{"formula": "Ni3CdCs4F12", "sg": "R-3m", "case": "biaxially strained by +2.4% in the (0001) plane", "xc": "DFT (r2SCAN)", "net magnetic moment μ [Bohr magnetons per atom]": 0.3}